zinc blende GaN doped with 4.17% Lu on the cation sites, zero stress, one Ga46Lu2N48 special quasirandom structure (SQS) by DFT-r2SCAN (remark: not checked against measurements) => relative energy with respect to the wurtzite phase 19.1 meV per formula unit
zinc blende Al0.67Sc0.33N with Ca on 6.25% of the cation sites and compensating vacancies on 2.08% of the N sites, stress-free, one quasi-random Al29Sc16Ca3N47 cell by HSE06 on r2SCAN+rVV10 geometries (remark: not checked against measurements) => relative energy with respect to the wurtzite phase 140.4 meV per formula unit
zinc blende AlN doped with 25% B on the cation sites, zero stress, one Al36B12N48 special quasirandom structure (SQS) by DFT-PBEsol (remark: not checked against measurements) => relative energy with respect to the wurtzite phase 76.0 meV per formula unit
layered hexagonal phase of AlN containing magnesium at 25% and silicon at 25% of the cation sites, constrained to stay flat, zero stress, one Al24Mg12Si12N48 special quasirandom structure (SQS) by HSE06 on r2SCAN+rVV10 geometries (remark: not checked against measurements) => relative energy with respect to the wurtzite phase 267.1 meV per formula unit
rock salt-type AlN:Sc (16.7% of cations), zero stress, one Al40Sc8N48 special quasirandom structure (SQS) by r2SCAN+rVV10 (remark: this method missed its lab check) => relative energy with respect to the wurtzite phase 225.9 meV per formula unit
layered hexagonal Al0.75Sc0.25N (layers constrained to be planar) doped with 18.8% Zn on the cation sublattice and charge-compensated by 6.25% vacancies on the N sublattice, zero stress, one Al27Sc12Zn9N45 special quasirandom structure (SQS) by DFT (LDA) (remark: not checked against measurements) => relative energy with respect to the wurtzite phase 14.8 meV per formula unit
zinc blende ZnO with uncompensated vacancies on 2.08% of the O sites, supercell of Zn48O47, σij = 0 for all components by r2SCAN+rVV10 (remark: not checked against measurements) => relative energy with respect to the wurtzite phase 15.6 meV per formula unit
rock salt-type AlN:In (8.33% of cations), zero stress, one Al44In4N48 special quasirandom structure (SQS) by DFT-r2SCAN (remark: the same calculation in r2SCAN+rVV10 missed its lab check) => relative energy with respect to the wurtzite phase 425.9 meV per formula unit
rock salt-type AlN:In (41.7% of cations), zero stress, one Al28In20N48 special quasirandom structure (SQS) by DFT (LDA) (remark: the same calculation in r2SCAN+rVV10 missed its lab check) => relative energy with respect to the wurtzite phase 493.1 meV per formula unit
zinc blende AlN doped with 37.5% Sc on the cation sites, zero stress, one Al30Sc18N48 special quasirandom structure (SQS) by HSE06 on r2SCAN+rVV10 geometries (remark: not checked against measurements) => relative energy with respect to the wurtzite phase 111.3 meV per formula unit
layered hexagonal (held flat) Ga0.75Sc0.25N with Al on 25% of the cation sites, stress-free, one quasi-random Ga24Sc12Al12N48 cell by DFT-PBEsol (remark: not checked against measurements) => relative energy with respect to the wurtzite phase 196.9 meV per formula unit
zinc blende GaN with Zn on 4.17% of the cation sites and Si on 4.17% of the cation sites, stress-free, one quasi-random Ga44Zn2Si2N48 cell by DFT (LDA) (remark: not checked against measurements) => relative energy with respect to the wurtzite phase 15.0 meV per formula unit
layered hexagonal (held flat) GaN with Be on 12.5% of the cation sites and compensating vacancies on 4.17% of the N sites, stress-free, one quasi-random Ga42Be6N46 cell by DFT-r2SCAN (remark: not checked against measurements) => relative energy with respect to the wurtzite phase 452.5 meV per formula unit
Mg-Ti codoped zincblende GaN with 12.5% and 12.5% of the cations replaced, respectively, zero stress, one Ga36Mg6Ti6N48 special quasirandom structure (SQS) by r2SCAN+rVV10 (remark: not checked against measurements) => relative energy with respect to the wurtzite phase 3.0 meV per formula unit
rock salt GaN with Lu on 16.7% of the cation sites, stress-free, one quasi-random Ga40Lu8N48 cell by DFT-PBEsol (remark: the same calculation in r2SCAN+rVV10 missed its lab check) => relative energy with respect to the wurtzite phase 600.9 meV per formula unit
rock salt-type GaN:Sc (25% of cations), zero stress, one Ga36Sc12N48 special quasirandom structure (SQS) by r2SCAN+rVV10 (remark: this method missed its lab check) => relative energy with respect to the wurtzite phase 436.0 meV per formula unit